Calculated properties

Within optB88-vdW, C$_{24}$H$_{28}$N$_2$O$_4$ (space group C2/c) (under 1 GPa pressure) is found to have a direction-averaged hole mass m$_h$ (harmonic mean) of 3.463 m_0.
Within r2SCAN, IrS2 (space group P42/mnm) is found to have a mass density of 8.073 g/cm3, an average nearest-neighbor distance of 2.328 Å, a unit-cell edge length a of 5.348 Å, a cell length c of 3.687 Å and a S-site bond length averaged over the 3 nearest neighbours of 2.341 Å. As measured, IrS2 (Pnma) has a density of 8.43 g/cm³ (298 K).
Within evGW0@r2SCAN, Cs2AlInC4O12 (space group P-1) (on the lattice of Cs2AlGaC4O12) is found to have a calculated band-gap energy of 7.40 eV.
AlYAg$_2$ (space group Fm$\bar{3}$m) was studied in PBEsol, where its volume per atom equals 19.1 Å³/atom.